DFT results

Task: estimate the r²SCAN result for tetragonal AlFeMn₂ [P4/mmm] (in the Mn₂FeGa lattice) (remark: doubtful: it relaxed to a cell whose proportions differ from the given one's by over 8%).
Answer: net magnetic moment μ 2.29 μB/atom

Task: estimate the LDA result for γ′-AlNi₃.
Answer: net magnetic moment μ 0.12 μB/atom
Experimentally, it has a saturation moment per atom of 0.0563 μB (magnetization measurement).

Q: What does LDA give for tetragonal PtPd₂V [P4/mmm] (biaxially strained by -2.4% in the (100) plane)?
A: The net magnetic moment μ is 0.29 μB/atom.

Task: estimate the PBEsol result for tetragonal FeIrSrB₂ [I4̄m2].
Answer: net magnetic moment μ 0.09 μB/atom